InPdPtLa [P6$_3$mc, no. 186] was studied in r²SCAN, where its density of states within about 0.2 eV of the Fermi energy equals 0.510 states/eV per atom. CuAg$_2$Co [P4/mmm, no. 123] was studied in GGA-PBEsol, where its formation enthalpy equals 0.3 eV/atom. Pt3Cu2 [R-3m] was studied in EAM (force field), where its volume equals 14 Å³ per atom. Within r²SCAN, Mn$_2$LaBaS$_5$ [P4/mmm, no. 123] (+1.5% biaxial strain in (001), no Poisson relaxation) is found to have a net magnetic moment μ of 1.0 μ_B/atom. C$_{22}$H$_{18}$O$_2$ [P-1, no. 2] was studied in rVV10 (remark: without LO-TO splitting), where its highest phonon wavenumber at q = 0 (without LO–TO splitting) equals 3139 cm^-1. Within HSE06, Pd$_6$InTe [P4/mmm, no. 123] (+1% uniaxial strain parallel to [110]) is found to have a density of states within about 0.2 eV of the Fermi energy of 0.308 states/eV per atom, a strain energy of 0.610 meV atom⁻¹ and a uniaxial stress (tension positive) of 1.260 GPa. Within r²SCAN, MgAu$_4$Ca$_5$ [P4/mmm, no. 123] is found to have a volume of 25 Å³ per atom. Within GGA-PBEsol, In$_2$CaSiO$_6$ [Cc, no. 9] (pressure: 8 GPa) is found to have a volume of 12 Å³ per atom.